DFT results

GeSSe in P3m1, uniaxial strain ε = -0.5% along [0001] by PBEsol+D3 => strain energy per atom 0.137 meV per atom, applied uniaxial stress (σ > 0 for tension) -0.153 GPa
NaCl-type calcium monosulfide, uniaxial strain ε = -1.2% along [001] by PET-OMAD-S (machine-learned potential) => strain energy per atom 1.348 meV per atom, applied uniaxial stress (σ > 0 for tension) -1.640 GPa
SrMg2Sb2 in P-3m1, (0001)-plane biaxial strain: -2% by PET-OMat-S+D3(BJ) (machine-learned potential) => strain energy per atom 6.731 meV per atom, mean in-plane stress σ∥ (positive = tensile) -1.890 GPa
SrMg2N2 in P-3m1, uniaxial strain ε = +1.6% along [11-20] by PET-MAD-S 1.6 (machine-learned potential) => strain energy per atom 1.812 meV per atom, applied uniaxial stress (σ > 0 for tension) 2.537 GPa
Ag (metallic silver) in Fm-3m, +4.5% [001]/[110] shear strain by GGA-PBE (remark: doubtful) => strain energy per atom 2.177 meV per atom
InGaAlN3 in P3m1, (0001)-plane biaxial strain: -1.6% by GGA-PBE => strain energy per atom 7.858 meV per atom, mean in-plane stress σ∥ (positive = tensile) -5.878 GPa
Pt (platinum) in Fm-3m, -2.4% strain along [110], no Poisson relaxation by EAM (force field) => strain energy per atom 10.32 meV per atom, applied uniaxial stress (σ > 0 for tension) -9.468 GPa
Si2CSn in Fmm2, uniaxial strain ε = +1% along [001] by LAK => strain energy per atom 0.896 meV per atom, applied uniaxial stress (σ > 0 for tension) 1.632 GPa
cubic perovskite caesium cadmium fluoride, (001)-plane biaxial strain: +1% by rSCAN => strain energy per atom 0.854 meV per atom, mean in-plane stress σ∥ (positive = tensile) 1.250 GPa
ScAl2N3 in I-4m2, -0.5% uniaxial strain along [110] by SevenNet-0 (machine-learned potential) => strain energy per atom 0.107 meV per atom, applied uniaxial stress (σ > 0 for tension) -0.567 GPa
zinc-blende AlP in F-43m, -4.5% biaxial strain in the (001) plane, other dimensions held by SCAN => strain energy per atom 57.48 meV per atom, mean in-plane stress σ∥ (positive = tensile) -10.99 GPa
InGaN2 in R3m, uniaxial strain ε = +3.6% along [0001] by GGA-PBEsol => strain energy per atom 14.51 meV per atom, applied uniaxial stress (σ > 0 for tension) 9.811 GPa
MgGeN2 (magnesium germanium nitride) in R3m, (0001)-plane biaxial strain: +1.2% by GGA-PBE => strain energy per atom 3.099 meV per atom, mean in-plane stress σ∥ (positive = tensile) 3.549 GPa
B1 calcium monotelluride, (111)-plane biaxial strain: -3% by TPSS => strain energy per atom 13.44 meV per atom, mean in-plane stress σ∥ (positive = tensile) -2.205 GPa
Ta (elemental tantalum) in Im-3m, +1.5% biaxial strain parallel to (001), zero out-of-plane strain by EAM (force field) => strain energy per atom 10.34 meV per atom, mean in-plane stress σ∥ (positive = tensile) 5.923 GPa
rock-salt NaCl in Fm-3m, (001)-plane biaxial strain: +1.5% by GGA-PBEsol => strain energy per atom 1.164 meV per atom, mean in-plane stress σ∥ (positive = tensile) 0.866 GPa
AuIn2 in Fm-3m, +3% biaxial strain in the (111) plane by GGA-PBEsol (remark: doubtful) => strain energy per atom 13.77 meV per atom
hexagonal close-packed rhenium, (0001)-plane biaxial strain: -1.2% by EAM (force field) => strain energy per atom 10.12 meV per atom, mean in-plane stress σ∥ (positive = tensile) -9.320 GPa
vacancy-ordered double perovskite Cs2SnCl6 in Fm-3m, -1% biaxial strain in the (001) plane by r²SCAN => strain energy per atom 0.614 meV per atom, mean in-plane stress σ∥ (positive = tensile) -0.210 GPa
Cs2TiCl6 (cesium titanium(IV) chloride) in Fm-3m, (001)-plane biaxial strain: +0.8% by r²SCAN => strain energy per atom 0.004 meV per atom, mean in-plane stress σ∥ (positive = tensile) 0.147 GPa
C15 ZrMo2 in Fd-3m, (001)-plane biaxial strain: -2.4% by PET-OMat-S (machine-learned potential) => strain energy per atom 14.88 meV per atom, mean in-plane stress σ∥ (positive = tensile) -5.517 GPa
hcp Hf in P63/mmc, -2% biaxial strain in the (0001) plane by PET-OMat-S (machine-learned potential) => strain energy per atom 11.52 meV per atom, mean in-plane stress σ∥ (positive = tensile) -4.225 GPa
wurtzite aluminium nitride, (0001)-plane biaxial strain: +1% by MEAM (force field) => strain energy per atom 2.253 meV per atom, mean in-plane stress σ∥ (positive = tensile) 3.378 GPa
zinc-blende GaSb in F-43m, +2.4% biaxial strain in the (001) plane, other dimensions held by PET-OMAD-S (machine-learned potential) => strain energy per atom 10.30 meV per atom, mean in-plane stress σ∥ (positive = tensile) 2.306 GPa